compound, space group, case, theory, result, measured
eta-Nb3Ni2Si, -, "(210) slab, NM calculation", DFT-r2SCAN, E_surf 2.68 J m-2, -
zircon-type LuPO4, I41/amd, -, DFT-r2SCAN, net magnetization 0.00 Bohr magnetons per atom, -
La2Rh3Si5, Ibam, neutral La vacancy, DFT-r2SCAN, change in total supercell magnetisation on introducing a vacancy 0.00 μ_B, -
8H-SZn, -, -, r²SCAN+rVV10, density 4.18 g/cm^3; formation energy ΔEcp relative to the most competing phases -570 meV/atom; cohesive energy (E_coh) 3.35 eV per atom, "SZn (phase not stated): density = 4.1 g/cm³ (Ag-activated, small amount); SZn (zincblende, F-43m): cohesive energy = 3.11 eV per atom"